Calculated properties

compound  system  functional  remark  result
hydroxylated α-cristobalite SiO$_{2}$(101) (single silanols, 4.9 OH/nm²)  reaction O-La(iPrCp)2* + H2O + H2O → O-La(iPrCp)(OH)* + iPrCpH + H2O (co-reactant's ligand exchange; following O-H* + La(iPrCp)3 → O-La(iPrCp)2* + iPrCpH; the grafted La is bonded to two O and two OH of the surface), lateral cell size 1.63 nm²  HSE06-D3(BJ)//r2SCAN+rVV10  -  calculated thin-slab band gap including surface states before the reaction 4.52 eV; top of the slab's occupied states referenced to vacuum before the step -5.82 eV; slab LUMO energy relative to vacuum before the reaction step -1.30 eV; calculated transition-state bandgap of the thin slab with surface states included 4.58 eV; calculated final-state band gap E$_{g}$ of the thin slab (with surface states, without any gas-phase product) 4.63 eV; highest occupied level of the slab relative to the vacuum level after the reaction and removal of any gaseous product -5.86 eV
β-Si$_{3}$N$_{4}$(0001) with surface group densities of 6.0 nm⁻² for OH and 6.0 nm⁻² for NH  etch step (*N)2(*NH)Si(OH) + HF(g) → (*N)2(*NH)SiF + H2O(g) (HF replacing OH), 1.50 nm² slab model  HSE06-D3(BJ)//r2SCAN+rVV10  one edge is a state of the slab's back; the surface is metastable, as it has a lower form  calculated band gap of the thin slab before the reaction step, including surface states 5.02 eV; highest occupied orbital energy of the initial slab on the absolute vacuum scale -7.26 eV; lowest unoccupied level of the slab relative to the vacuum level before reaction -2.24 eV; calculated electronic gap of the thin product slab (surface states included, no gas-phase products present) 4.99 eV; highest occupied energy level of the slab relative to vacuum after the reaction step and removal of any gaseous product -7.23 eV; position of the slab's lowest empty electronic level after the step and loss of any gaseous product (vacuum level set to zero) -2.23 eV
Si(110), with one H on each top Si atom  etch step (*Si)(*SiH)SiH2 → the surface without it + SiH2(g) (SiH2 leaving; once the site has reacted with 1 H2), 1.25 nm² cell  r2SCAN+rVV10  its k-points omit Γ, so the gap may be too wide  calculated band gap of the thin slab before the reaction step, including surface states 2.07 eV; calculated electronic gap of the thin product slab (surface states included, no gas-phase products present) 1.86 eV